DFT results

- Sc₂Zr₄Ge₃C₃ in C2/c: DFT (r2SCAN) volume 17 Å³/atom